DFT results

With r²SCAN, we obtain for ReFe2Al (F-43m) a bulk modulus of 192 GPa.